First-principles data

According to DFT-PBEsol, BaMg<sub>2</sub>Sb<sub>2</sub> [P-3m1] has a hole effective mass m<sub>h</sub>* harmonically averaged over directions of 0.224 m_0, an isotropic shear modulus μ (Hill approximation) of 25.78 GPa, a Hill-averaged Young's modulus of 63.54 GPa, a c<sub>11</sub> of 75.04 GPa and a c<sub>12</sub> of 23.34 GPa. At the revTPSS level, halite (NaCl) shows a hole effective mass m<sub>h</sub>* harmonically averaged over directions of 1.330 m_0. At the DFT-PBEsol level, ordered Sc<sub>0.5</sub>In<sub>0.5</sub>N [R-3m] (under +1.8% shear between [0001] and [1-100]) shows a hole effective mass m<sub>h</sub>* harmonically averaged over directions of 0.400 m_0, an isotropic shear modulus μ (Hill approximation) of 110.0 GPa, a Hill-averaged Young's modulus of 278.1 GPa, a strain energy of 1.013 meV/atom and a shearing stress of 1.524 GPa. At the DFT-PBE level, NaInO<sub>2</sub> [P6<sub>3</sub>/mmc] (remark: doubtful) shows a hole effective mass m<sub>h</sub>* harmonically averaged over directions of 1.902 m_0. According to DFT-PBEsol, zincblende ZnS [F-43m] (-1.5% equibiaxial strain in (001)) has a hole effective mass m<sub>h</sub>* harmonically averaged over directions of 0.366 m_0 and a strain energy of 3.143 meV/atom. In experiments on unstrained ZnS (zincblende, F-43m), the hole mass is 0.59 m_e (300 K). At the GLLB-SC level, hafnon (HfSiO<sub>4</sub>) (at 3 GPa) (remark: doubtful) shows a hole effective mass m<sub>h</sub>* harmonically averaged over directions of 2.754 m_0. At the DFT-PBEsol level, In2AlN3 [P-3m1] (+2.4% uniaxial strain along [0001]) shows a hole effective mass m<sub>h</sub>* harmonically averaged over directions of 0.651 m_0, an isotropic shear modulus μ (Hill approximation) of 111.6 GPa, a Hill-averaged Young's modulus of 279.3 GPa, a c<sub>11</sub> of 358.6 GPa and a c<sub>12</sub> of 128.3 GPa. At the TPSS level, GaAlPSb [Pmm2] shows a hole effective mass m<sub>h</sub>* harmonically averaged over directions of 0.163 m_0, an isotropic shear modulus μ (Hill approximation) of 37.01 GPa, a Hill-averaged Young's modulus of 92.70 GPa, a Poisson's ratio (Hill) of 0.252 and a Vickers hardness (empirical model) of 5.589 GPa. At the DFT-PBEsol level, CuBr [P6<sub>3</sub>mc] (lattice fixed to that of CuCl) shows a hole effective mass m<sub>h</sub>* harmonically averaged over directions of 0.463 m_0. In experiments on unstrained CuBr (F-43m), the hole mass is 1.4 m_e. According to DFT-PBEsol, Li<sub>2</sub>CN<sub>2</sub> [I4/mmm] (+2% axial strain along [001] at fixed cross-section) has a hole effective mass m<sub>h</sub>* harmonically averaged over directions of 1.128 m_0, a strain energy of 1.789 meV/atom and an axial stress under uniaxial loading (tensile positive) of 2.776 GPa. At the DFT-PBEsol level, SrMg2N2 [P-3m1] shows a hole effective mass m<sub>h</sub>* harmonically averaged over directions of 0.471 m_0. At the DFT (r2SCAN) level, 3C-SiC [F-43m] (-1.6% uniaxial strain along [110]) shows a hole effective mass m<sub>h</sub>* harmonically averaged over directions of 0.486 m_0, a strain energy of 4.068 meV/atom and an axial stress under uniaxial loading (tensile positive) of -8.098 GPa. When unstrained SiC (3C, F-43m) is measured, the hole mass is 0.45 m_e.